Simulation summary

Sr2Co2O5 (P4/mmm), N substituting for O (site 2 of 2), 20% N by DFT (PBE) => net spin moment of the cell 4.311 μB, largest spin moment on one atom 1.763 μB
MgZnO₂ (#166), point defect P_O (next to 3 Mg and 3 Zn), 1 out of 16 by HSE06 hybrid DFT (remark: doubtful) => net spin moment of the cell 1 μB
Al₄As₃P (#215), neutral point defect Hᵢ, 32-atom supercell by DFT (PBE) (remark: doubtful: the moment doesn't fit the electron count, so bands are partly filled on this k-mesh) => net spin moment of the cell 0.799 μB, largest spin moment on one atom 0.121 μB
Cd₃Be₃S₅Se (#156), neutral point defect v_Be (site 3 of 3), 36-atom supercell by DFT (PBEsol) (remark: doubtful: the moment doesn't fit the electron count, so bands are partly filled on this k-mesh) => net spin moment of the cell 1.629 μB, largest spin moment on one atom 0.253 μB
GeSi₃O₈ (#71), point defect Sb_Ge, 1 out of 4 by DFT-LDA => net spin moment of the cell 0.926 μB, largest spin moment on one atom 0.561 μB
wurtzite AlN (P63mc), neutral Al vacancy, 36-atom cell by r2SCAN meta-GGA => net spin moment of the cell 3 μB, largest spin moment on one atom 0.242 μB
GeTi₃O₈ (#71), neutral point defect v_Ti (site 1 of 2), 36-atom supercell by DFT (PBEsol) (remark: doubtful: the moment doesn't fit the electron count, so bands are partly filled on this k-mesh) => net spin moment of the cell 1.593 μB, largest spin moment on one atom 0.125 μB
SrHfCO (#160), point defect P_O, 1 out of 7 by r2SCAN meta-GGA (remark: doubtful) => net spin moment of the cell 0.481 μB, largest spin moment on one atom 0.060 μB
Ge₃SiO₈ (#5), point defect Bi_Ge (site 2 of 2), x_Bi = 16.7% by vdW-DF2 => net spin moment of the cell 1 μB, largest spin moment on one atom 0.290 μB
MnSbSe2I (C2/m), neutral Mn vacancy (next to 4 I and 2 Se), 30-atom cell by r2SCAN meta-GGA => net spin moment of the cell 23 μB, largest spin moment on one atom 4.371 μB
magnesium germanium nitride (#156), point defect In_Ge, 1 out of 9 by HSE03 => net spin moment of the cell 1 μB, largest spin moment on one atom 0.338 μB
Sc₂YGaN₄ (#47), neutral point defect v_Sc, 32-atom supercell by AM05 (remark: doubtful: the moment doesn't fit the electron count, so bands are partly filled on this k-mesh) => net spin moment of the cell 0.869 μB, largest spin moment on one atom 0.091 μB